Compound  Symmetry  Functional  Remark  Excess enthalpy over a mechanical mixture of P-3m1 Ba<sub>3</sub>ZrTi<sub>2</sub>O<sub>9</sub> and P-3m1 Sr<sub>3</sub>ZrTi<sub>2</sub>O<sub>9</sub> [meV atom⁻¹]
BaSr<sub>2</sub>ZrTi<sub>2</sub>O<sub>9</sub>  P-3m1  DFT-PBE  doubtful: it includes the strain energy of another functional's geometry  4.637